{"compound": "CaCoF5", "space_group": "C2/c", "method": "a study of an altermagnet's splitting in HSE06 (with r2SCAN+U's k-mesh correction)", "remark": "from a coarse k-mesh", "mean AM spin splitting at the HSE06 level [eV]": 0.024}
{"compound": "CsAgFeF6", "space_group": "C2/c, No. 15", "method": "a study of an altermagnet's splitting in HSE06 (with r2SCAN's k-mesh correction)", "remark": "from a coarse k-mesh", "mean AM spin splitting at the HSE06 level [eV]": 0.049}
{"compound": "Fe2VO5", "space_group": "Cc, No. 9", "method": "a study of an altermagnet's splitting in HSE06 (with r2SCAN+U's k-mesh correction)", "mean AM spin splitting at the HSE06 level [eV]": 0.050}
{"compound": "Co2SnSe3S", "space_group": "Cm, No. 8", "method": "a study of an altermagnet's splitting in HSE06 (with r2SCAN's k-mesh correction)", "mean AM spin splitting at the HSE06 level [eV]": 0.077}
{"compound": "Cu2O3 (copper sesquioxide)", "space_group": "R-3c, No. 167", "method": "a study of an altermagnet's splitting in HSE06 (with r2SCAN's k-mesh correction)", "remark": "from a coarse k-mesh", "mean AM spin splitting at the HSE06 level [eV]": 0.087}
{"compound": "Co2ReO6", "space_group": "P42/mnm", "method": "a test of r2SCAN's magnetic order (no splitting calculated)", "mean AM spin splitting at the HSE06 level [eV]": 0.000}
{"compound": "FeSc2CrN4", "space_group": "Fmmm, No. 69", "method": "a study of an altermagnet's splitting in HSE06 (with r2SCAN+rVV10's k-mesh correction)", "remark": "from a coarse k-mesh", "mean AM spin splitting at the HSE06 level [eV]": 0.046}
{"compound": "NaNiO2 (sodium nickel dioxide)", "space_group": "Cc, No. 9", "method": "a test of r2SCAN+U's magnetic order (no splitting calculated)", "mean AM spin splitting at the HSE06 level [eV]": 0.000}
{"compound": "Ni2GaOF5", "space_group": "I41md, No. 109", "method": "a study of an altermagnet's splitting in HSE06 (with r2SCAN+U's k-mesh correction)", "remark": "from a coarse k-mesh", "mean AM spin splitting at the HSE06 level [eV]": 0.132}
{"compound": "CoICl", "space_group": "Cc", "method": "a study of an altermagnet's splitting in HSE06 (with r2SCAN+rVV10's k-mesh correction)", "remark": "from a coarse k-mesh", "mean AM spin splitting at the HSE06 level [eV]": 0.068}
{"compound": "Na2MnI4", "space_group": "Pbam, No. 55", "method": "a study of an altermagnet's splitting in HSE06 (with r2SCAN+U+rVV10's k-mesh correction)", "mean AM spin splitting at the HSE06 level [eV]": 0.017}
{"compound": "Sm4MnFe3O12", "space_group": "P21/c, No. 14", "method": "a study of an altermagnet's splitting in HSE06 (with r2SCAN's k-mesh correction)", "remark": "from a coarse k-mesh", "mean AM spin splitting at the HSE06 level [eV]": 0.140}
{"compound": "CuCrO(PO4)", "space_group": "C2/c", "method": "a test of r2SCAN+U's magnetic order (no splitting calculated)", "mean AM spin splitting at the HSE06 level [eV]": 0.000}
{"compound": "VSbO3", "space_group": "Pnma", "method": "a test of r2SCAN+U's magnetic order (no splitting calculated)", "mean AM spin splitting at the HSE06 level [eV]": 0.000}
{"compound": "thortveitite-type manganous pyrophosphate", "method": "a test of r2SCAN+rVV10's magnetic order (no splitting calculated)", "mean AM spin splitting at the HSE06 level [eV]": 0.000}
{"compound": "SrFe3O4", "space_group": "Pm-3n, No. 223", "method": "a test of r2SCAN+U's magnetic order (no splitting calculated)", "mean AM spin splitting at the HSE06 level [eV]": 0.000}